A Si substitutional on N (Si_N) (site 6 of 7) in rhombohedral YSc3Al3N7 in R3m, No. 160 (4.76% Si) was studied in PBEsol, where its calculated ε(lowest unoccupied) − ε(highest occupied) equals 0.000 eV.

Within PET-OMAD-S (machine-learned potential), the (110) surface of α-CsCl in Pm-3m (11.2 Å film) is found to have a surface energy σ of 0.2 J/m².

Within optB88-vdW, the (100) surface of tetragonal InAg3 in I4/mmm, No. 139 (4.2 Å film) is found to have a surface energy σ of 1.0 J/m².

Within MS2, orthorhombic SnSiO4 in Cmmm, No. 65 is found to have a calculated widest band gap in the vicinity of the Fermi level of 2.552 eV and a calculated ε(lowest unoccupied) − ε(highest occupied) of 2.552 eV.

Within PBEsol, monoclinic Sn2GeSiO8 in C2, No. 5 is found to have a formation energy of -1.8 eV/atom.

Within PBE, tetragonal PtNi4Al5 in P4/mmm, No. 123 is found to have a DOS within ~0.2 eV of E_F of 0.414 states/eV per atom.

orthorhombic MgScB4 in Immm, No. 71 was studied in LDA, where its average volume per atom equals 9 Å^3/atom.

Within r2SCAN+rVV10, the (111) surface of L12 CoPd3 (4.5 Å film) is found to have a total magnetic moment per atom of 0.8 μ_B/atom.